Calculations on hexagonal WN (space group P6_3mc) with MACE-MPA-0 (machine-learned potential) (remark: doubtful) yield a wavenumber of the lowest-lying optical phonon at the Brillouin zone centre (negative if imaginary) of 80.16 cm⁻¹.
Calculations on trigonal GaPbCsCl6 (space group P312) with DFT (PBEsol) yield a wavenumber of the lowest-lying optical phonon at the Brillouin zone centre (negative if imaginary) of -28.97 cm⁻¹, a mean electronic dielectric constant ε_∞ of 2.971, a directionally averaged long-wavelength refractive index of 1.724 and an optical anisotropy Δn (n_e − n_o) of -0.184.
With DFT (r2SCAN), we obtain for α-Ti (space group P63/mmc) (+1% uniaxial strain along [11-20], other dimensions held) a wavenumber of the lowest-lying optical phonon at the Brillouin zone centre (negative if imaginary) of 147.1 cm⁻¹.
Calculations on rhombohedral InAcF6 (space group R-3m) (at a pressure of 8 GPa) with DFT (PBEsol) yield a wavenumber of the lowest-lying optical phonon at the Brillouin zone centre (negative if imaginary) of -126.3 cm⁻¹, a mean electronic dielectric constant ε_∞ of 2.776, a directionally averaged long-wavelength refractive index of 1.666 and an optical anisotropy Δn (n_e − n_o) of 0.040.
Calculations on tetragonal InMo3 (space group P4/mmm) with DFT (PBEsol) yield a wavenumber of the lowest-lying optical phonon at the Brillouin zone centre (negative if imaginary) of 121.5 cm⁻¹.
With DFT (PBEsol), we obtain for rhombohedral AlInPSb (space group R3m) (using the InGaPSb cell parameters) a wavenumber of the lowest-lying optical phonon at the Brillouin zone centre (negative if imaginary) of 29.73 cm⁻¹.
Calculations on tetragonal Cu5Ag (space group P4/mmm) (-0.75% axial strain in the [110] direction) with hybrid DFT (HSE06) yield a wavenumber of the lowest-lying optical phonon at the Brillouin zone centre (negative if imaginary) of 71.08 cm⁻¹.
With HSE06+D3, we obtain for hexagonal WSSe (space group P-6m2) ([1-100], [0001] shear strain component = +1.2%) a wavenumber of the lowest-lying optical phonon at the Brillouin zone centre (negative if imaginary) of 21.10 cm⁻¹.
Calculations on tetragonal Ga2Cu2Ir2TiHf (space group P-4m2) with DFT (PBEsol) yield a wavenumber of the lowest-lying optical phonon at the Brillouin zone centre (negative if imaginary) of 57.98 cm⁻¹.
Calculations on Na2AgCl3 (space group Immm) (+1% biaxial strain in the (001) plane) with DFT (r2SCAN) yield a wavenumber of the lowest-lying optical phonon at the Brillouin zone centre (negative if imaginary) of 59.11 cm⁻¹.
Calculations on orthorhombic Al2AsP (space group C222) with DFT (PBEsol) yield a wavenumber of the lowest-lying optical phonon at the Brillouin zone centre (negative if imaginary) of 94.51 cm⁻¹, a mean electronic dielectric constant ε_∞ of 8.906, a mean phonon thermal conductivity κ_ph at a temperature of 300 K of 35.75 W/m-K, a Tr(κ_L)/3 at 300 K with zero isotopic mass variance of 35.75 W/m-K and a directionally averaged long-wavelength refractive index of 2.984.
With PET-MAD-S 1.6 (machine-learned potential), we obtain for orthorhombic Pd2WTi3 (space group Cmmm) (at a pressure of 4.5 GPa) a wavenumber of the lowest-lying optical phonon at the Brillouin zone centre (negative if imaginary) of 106.0 cm⁻¹.